formula & symmetry & case & lab value & functional & remark & result \\
\hline
MgNi2In & P63/mmc & - & - & LDA & - & electronic DOS in a window of about ±0.2 eV centered on the Fermi energy 0.574 states/eV per atom \\
Mn23C6 & Fm-3m & Fe substituting for Mn (3-fold site), 1 in 23 & - & r2SCAN & doubtful & electronic DOS in a window of about ±0.4 eV centered on the Fermi energy 0.712 states/eV per atom; DOS spin polarization near E$_{F}$ 2.54 %; total spin magnetic moment of the cell 26.11 μB; maximum spin magnetic moment on a single atom 3.580 μB \\
TiTaMo4 & Cmmm & - & - & PBEsol+DMFT & - & largest persistent d-electron local moment in the paramagnet 0.079 μB; largest instantaneous d-shell magnetic moment 1.746 μB \\
Sr2La2CoTe2O12 & R-3 & - & - & OFR2 & - & total magnetic moment per atom 0.2 μ_B/atom \\
ordered Cd$_{0.5}$Zn$_{0.5}$Se & No. 122 & neutral $\mathrm{Cd_{Zn}}$, 32-atom cell, μ$_{i}$ = μ$_{i}$(pure element) & - & HSE06 & - & ΔE$_{f}$ 0.3 eV \\
IrNbTaTi & No. 216 & - & - & r2SCAN & - & formation enthalpy -0.5 eV/atom \\
GaPtCa & No. 187 & - & - & PBEsol & - & lowest ω$_{opt}$(Γ) (< 0 if imaginary) 99.58 cm-1 \\
MnPd10 & C2/m & (100) surface, 13.4 Å film & - & r2SCAN+rVV10 & - & calculated bandgap energy 0.0 eV \\
InMg$_{2}$NaSe$_{4}$(100) & No. 121 & film 15.6 angstroms in thickness & - & PBEsol & - & specific surface energy 0.6 J/m2 \\
SnVS$_{3}$Te & No. 156 & neutral $\mathrm{S_{Te}}$, supercell of 24 atoms & - & LDA & - & electronic DOS in a window of about ±0.4 eV centered on the Fermi energy 0.464 states/eV per atom; DOS spin polarization near E$_{F}$ 59.70 %; total spin magnetic moment of the cell 4.421 μB; maximum spin magnetic moment on a single atom 1.194 μB \\
ScCaB$_{4}$(11-20) & No. 191 & film 6.3 angstroms in thickness & - & HSE06 & doubtful: it includes the strain energy of another functional's geometry & specific surface energy 2.2 J/m2 \\
InCu$_{6}$Ag & No. 187 & - & - & PBEsol & - & electronic DOS in a window of about ±0.4 eV centered on the Fermi energy 0.266 states/eV per atom \\
NiPt$_{2}$Y$_{3}$ & No. 11 & $\mathrm{Sr_{Y}}$ (next to 1 Ni and 6 Pt), 1/12 substitution & - & r2SCAN & - & cell parameter a 5.606 Å; unit cell dimension b 4.313 Å; c 10.91 Å; mean distance between the dopant and its 7 nearest neighbours 3.066 Å; relative change in volume per atom 1.559 % \\
CuSrSF(100) & No. 129 & film 9.7 angstroms in thickness & - & SG4 & doubtful: it includes the strain energy of another functional's geometry & specific surface energy 0.6 J/m2 \\
CaY2O2 & I4/mmm & (100) surface, 7.8 Å film & - & HSE06 & - & calculated bandgap energy 0.0 eV \\
PbO & No. 186 & 2D sheet, N = 4 layers & - & HISS & - & electron effective mass m* 0.57 m_0 \\
Al$_{5}$Rh$_{6}$Hf(010) & No. 65 & film 6.3 angstroms in thickness & - & PBEsol & - & specific surface energy 2.1 J/m2 \\
Co$_{2}$Mo & - & slab model of the (001) surface, t$_{film}$ ≈ 8 Å, surface ∥ parent {0001}_hex, Ni replacing the outermost Co & - & vdW-DF2 & - & electron work function 5.1 eV \\
tetragonal NbGdO$_{4}$(001) & - & film 5.5 angstroms in thickness & - & HSE06 & - & ionization potential 8.2 eV \\
MgNi5 & - & (010) film, about 11 Å thick, with Au for the outermost Ni & - & PBEsol & - & mean nearest-neighbour (NN) spacing 2.513 Å; distance between the outermost atomic planes 11.11 Å; nearest-neighbor distance between a substituted site and the rest of the film 2.594 Å \\
Ti$_{6}$C$_{2}$NO$_{3}$ & No. 12 & neutral $\mathrm{V_{Ti}}$ (site 2 of 2), 36-atom cell, μ$_{i}$ = μ$_{i}$(pure element) & - & LDA & doubtful: it includes the strain energy of another functional's geometry & ΔE$_{f}$ 3.4 eV \\
LaNbO4 & P2/c & (010) surface, 11.3 Å film & - & SevenNet-0 (machine-learned potential) & - & specific surface energy 0.8 J/m2 \\
In2Ga2PAs3 & P-4m2 & Pb substituting for Ga, 1 in 8 & - & PET-OMat-S+D3(BJ) (machine-learned potential) & - & energy of substitution 1.3 eV \\
stannite ZnCu$_{2}$GeSe$_{4}$ & No. 121 & $\mathrm{In_{Zn}}$, 1/4 substitution & undoped ZnCu2GeSe4 (phase not stated): band gap = 1.6 eV (direct) & HSE06 & - & calculated largest energy gap near the Fermi level 0.505 eV; calculated energy gap between occupied and unoccupied states 0.000 eV \\
InSc$_{3}$Y$_{2}$N$_{6}$ & No. 10 & $\mathrm{O_{N}}$ (next to 4 Sc and 2 Y), 1/12 substitution & - & r2SCAN+D3(BJ) & - & energy of substitution -2.7 eV \\
AlPtMo$_{6}$ & No. 115 & neutral $\mathrm{Al_{Pt}}$, supercell of 32 atoms & - & r2SCAN & - & electronic DOS in a window of about ±0.4 eV centered on the Fermi energy 0.651 states/eV per atom \\
CoRuMg$_{2}$Sb$_{2}$ & No. 15 & - & - & PBEsol & - & electronic DOS in a window of about ±0.4 eV centered on the Fermi energy 0.586 states/eV per atom; DOS spin polarization near E$_{F}$ -0.51 %; maximum spin magnetic moment on a single atom 0.479 μB \\
CoIrSrSi$_{2}$(100) & No. 119 & film 8.0 angstroms in thickness & - & OFR2 & doubtful: it includes the strain energy of another functional's geometry & specific surface energy 1.6 J/m2 \\
In2Ga3P2Sb3 & Cm & (010) surface, 4.2 Å film & - & HSE06 & - & mean nearest-neighbour (NN) spacing 2.448 Å; vertical distance between the film's topmost and bottommost nuclei 3.375 Å; minimum atomic pair distance r$_{min}$ 2.296 Å \\
Al$_{2}$Co & No. 123 & $\mathrm{Zn_{Al}}$, 1/16 substitution & - & PBEsol & - & energy of substitution 0.4 eV \\
NbTaCN & No. 186 & neutral $\mathrm{Nb_{Ta}}$, 32-atom cell, μ$_{i}$ = μ$_{i}$(pure element) & - & HSE06 & doubtful: it includes the strain energy of another functional's geometry & ΔE$_{f}$ 0.0 eV \\
Mo$_{2}$W$_{2}$S$_{7}$Te & No. 6 & $\mathrm{Fe_{Mo}}$ (next to 5 S and 1 Te), 1/4 substitution & - & HSE06+D3(BJ) & doubtful: the cell isn't fully relaxed & calculated energy gap between occupied and unoccupied states 0.000 eV; total spin magnetic moment of the cell 2.5 μB; maximum spin magnetic moment on a single atom 3.246 μB \\